DFT results

3C-SiC, substitutional magnesium on the silicon site, M$_{tot}$ = 3 μ_B at q = +1, M$_{tot}$ = 2 μ_B at q = 0 / DFT (r2SCAN) (remark: such values missed their lab check) / PL FWHM (0 K, electron capture, initial charge +1) 0.26 eV
diamond (C), substitutional palladium atom, M$_{tot}$ = 0 μ_B at q = +2, M$_{tot}$ = 1 μ_B at q = +1 / DFT (r2SCAN) (remark: such values missed their lab check) / PL FWHM (0 K, hole capture, initial charge +1) 0.22 eV
monoclinic HfO$_2$, hafnium–oxygen divacancy ($\mathrm{V_{Hf}}$–$\mathrm{V_{O}}$), O site in a shell of 3 Hf, mean radius 2.08 Å, charge states +1 and 0 with net moments of 1 μB and 0 μB respectively / hybrid DFT (HSE06) (remark: such values missed their lab check) / PL FWHM (0 K, electron capture, initial charge +1) 0.49 eV
tetragonal SrTiO$_3$, substitutional technetium on the titanium site, M$_{tot}$ = 2 μ_B at q = +1, M$_{tot}$ = 3 μ_B at q = 0 / DD-r2SCAN (remark: depends on the cell's size; may include a distortion of the host itself; such values missed their lab check) / PL FWHM (0 K, electron capture, initial charge +1) 0.56 eV
alpha-Al2O3 [R-3c], La on Al's site next to a vacancy of O, net spin 0 μB at charge +2 and 1 μB at charge +1, in a metastable form at charge +2 / DFT (r2SCAN) (remark: such values missed their lab check) / PL FWHM (0 K, electron capture, initial charge +2) 0.68 eV / PL FWHM (0 K, hole capture, initial charge +1) 0.68 eV
β-Si$_3$N$_4$, magnesium–titanium defect pair ($\mathrm{Mg_{Si}}$–$\mathrm{Ti_{Si}}$), M$_{tot}$ = 1 μ_B at q = +1, M$_{tot}$ = 0 μ_B at q = 0 / DFT (r2SCAN) (remark: the spin is unsure; one charge would lose its carrier to a band; depends on the cell's size; such values missed their lab check) / PL FWHM (0 K, electron capture, initial charge +1) 0.43 eV
zinc-blende Si$_{0.5}$Ge$_{0.5}$, germanium divacancy ($\mathrm{V_{Ge}}$–$\mathrm{V_{Ge}}$), chemically ordered alloy, total spin moment of 1 μ_B in the -1 charge state and 0 μ_B in the -2 charge state / HISS (remark: the same atoms are lower as another defect; such values missed their lab check) / PL FWHM (0 K, hole capture, initial charge -2) 0.06 eV
β-Ga$_2$O$_3$, substitutional molybdenum on the gallium site, Ga site in a shell of 6 O, mean radius 2.00 Å, charge states +2 and +1 with net moments of 1 μB and 2 μB respectively / hybrid DFT (HSE06) (remark: the host also self-traps holes; such values missed their lab check) / PL FWHM (0 K, hole capture, initial charge +1) 0.53 eV
wurtzite AlN [P6$_3$mc], zinc–vacancy defect pair ($\mathrm{Zn_{Al}}$–$\mathrm{V_{N}}$), M$_{tot}$ = 0 μ_B at q = 0, M$_{tot}$ = 1 μ_B at q = -1 / DD-r2SCAN (remark: such values missed their lab check) / PL FWHM (0 K, hole capture, initial charge -1) 0.54 eV
zinc-blende GaP [F-43m], Rh on Ga's site, net spin 2 μB at charge 0 and 3 μB at charge -1, in a metastable form at charge 0 / DFT (r2SCAN) (remark: such values missed their lab check) / PL FWHM (0 K, electron capture, initial charge 0) 0.14 eV / PL FWHM (0 K, hole capture, initial charge -1) 0.13 eV
cubic Y$_2$O$_3$, substitutional antimony on the yttrium site, Y site in a shell of 6 O, mean radius 2.28 Å, charge states -3 and -4 with net moments of 1 μB and 0 μB respectively / HISS (remark: it has rearranged away from the named sites; one charge is never the lowest (negative U); the same atoms are lower as another defect; the host also self-traps holes; such values missed their lab check) / PL FWHM (0 K, hole capture, initial charge -4) 0.47 eV
diamond cubic Si [Fd-3m], C on Si's site next to interstitial Fe, net spin 3 μB at charge +1 and 2 μB at charge 0, in a metastable form at charge +1 / hybrid DFT (HSE06) (remark: the pair isn't bound at some charges; such values missed their lab check) / PL FWHM (0 K, electron capture, initial charge +1) 0.12 eV / PL FWHM (0 K, hole capture, initial charge 0) 0.13 eV
wurtzite ZnO [P6$_3$mc], substitutional phosphorus on the oxygen site, M$_{tot}$ = 1 μ_B at q = 0, M$_{tot}$ = 0 μ_B at q = -1 / DFT (r2SCAN) (remark: such values missed their lab check) / PL FWHM (0 K, hole capture, initial charge -1) 0.33 eV
alpha-GaN, phosphorus–fluorine defect pair ($\mathrm{P_{N}}$–$\mathrm{F_{i}}$), M$_{tot}$ = 1 μ_B at q = 0, M$_{tot}$ = 0 μ_B at q = -1 / HISS (remark: one charge is never the lowest (negative U); such values missed their lab check) / PL FWHM (0 K, electron capture, initial charge 0) 0.57 eV / PL FWHM (0 K, hole capture, initial charge -1) 0.41 eV
ordered Hf$_{0.5}$Zr$_{0.5}$O$_2$ [Pc], tungsten–hydrogen defect pair ($\mathrm{W_{Hf}}$–$\mathrm{H_{i}}$), μ$_{tot}$(q = 0) = 1 μB, μ$_{tot}$(q = -1) = 2 μB, q = 0 in a metastable atomic configuration / HISS (remark: such values missed their lab check) / PL FWHM (0 K, electron capture, initial charge 0) 0.59 eV
zinc-blende ZnTe, substitutional cobalt on the zinc site, M$_{tot}$ = 3 μ_B at q = 0, M$_{tot}$ = 2 μ_B at q = -1 / hybrid DFT (HSE06) (remark: such values missed their lab check) / PL FWHM (0 K, electron capture, initial charge 0) 0.11 eV / PL FWHM (0 K, hole capture, initial charge -1) 0.12 eV
hexagonal La2O3 [P-3m1], vanadium (V, which isn't a vacancy) on La's site, net spin 0 μB at charge +2 and 1 μB at charge +1 / hybrid DFT (HSE06) (remark: such values missed their lab check) / PL FWHM (0 K, electron capture, initial charge +2) 0.54 eV
zinc-blende AlAs [F-43m], vacancy of Al, net spin 3 μB at charge 0 and 2 μB at charge -1 / hybrid DFT (HSE06) (remark: the spin is unsure; such values missed their lab check) / PL FWHM (0 K, hole capture, initial charge -1) 0.15 eV
quartz (SiO$_2$) [P3$_2$21], carbon–vacancy defect pair ($\mathrm{C_{Si}}$–$\mathrm{V_{O}}$), μ$_{tot}$(q = +2) = 0 μB, μ$_{tot}$(q = +1) = 1 μB, q = +1 in a metastable atomic configuration / DD-r2SCAN (remark: one charge is never the lowest (negative U); an unsure charge correction; such values missed their lab check) / PL FWHM (0 K, electron capture, initial charge +2) 0.55 eV / PL FWHM (0 K, hole capture, initial charge +1) 1.00 eV
Si2N2O [Cmc21], vanadium (V, which isn't a vacancy) on Si's site, net spin 1 μB at charge 0 and 2 μB at charge -1 / HISS (remark: such values missed their lab check) / PL FWHM (0 K, electron capture, initial charge 0) 0.64 eV / PL FWHM (0 K, hole capture, initial charge -1) 0.64 eV
cassiterite (SnO$_2$), substitutional rhenium on the tin site, M$_{tot}$ = 2 μ_B at q = +1, M$_{tot}$ = 3 μ_B at q = 0 / DD-r2SCAN (remark: such values missed their lab check) / PL FWHM (0 K, hole capture, initial charge 0) 0.54 eV
wurtzite BeO [P63mc], vacancy of Be, net spin 3 μB at charge +1 and 2 μB at charge 0 / DD-r2SCAN (remark: such values missed their lab check) / PL FWHM (0 K, hole capture, initial charge 0) 0.70 eV
InGaZnO$_4$ [P2/m], tin–zinc defect pair ($\mathrm{Sn_{In}}$–$\mathrm{Zn_{Ga}}$), ordered-cation cell, In site, coordination number 6 (O), d$_{avg}$ = 2.19 Å, M = 1 μB (q = +1), M = 0 μB (q = 0) / HISS (remark: such values missed their lab check) / PL FWHM (0 K, electron capture, initial charge +1) 0.53 eV
zinc-blende GaAs [F-43m], Rh on Ga's site, net spin 2 μB at charge 0 and 3 μB at charge -1 / DD-r2SCAN (remark: the spin is unsure; such values missed their lab check) / PL FWHM (0 K, electron capture, initial charge 0) 0.11 eV